Simulation summary

| crystal | space group | theory | volume per atom [Å^3/atom] |
|---|---|---|---|
| Re₃TaS₅Te₃ | P3m1, trigonal | r²SCAN+D3(BJ) | 20 |
| CeNi intermetallic | Cmcm, orthorhombic | optB86b-vdW | 20 |